Simulation summary

PtPdGeSi (Pmc2_1, orthorhombic), (010) surface, 18.3 Å slab / PW91 / DOS within ~0.2 eV of E_F: 0.336 states/eV per atom
tetragonal PbTiO3, Cl dopant on an O site (ClO) (next to 1 Ti), with 5.56% chlorine / PBEsol / unit cell dimension a: 3.872 Å / cell parameter along the c axis: 4.482 Å / average distance from the dopant site to its nearest neighbor: 2.399 Å / relative change in mean atomic volume: 6.763 %
NiS (P4_2/mmc, tetragonal), (101) surface, 8.5 Å slab / PBEsol / conduction band minimum below the vacuum level: 5.2 eV
chalcopyrite AgAlTe2, Hg dopant on an Ag site (HgAg), with 12.5% mercury / vdW-DF (remark: doubtful) / net spin magnetic moment per cell: 0.437 Bohr magnetons / maximum spin magnetic moment on a single atom: 0.121 Bohr magnetons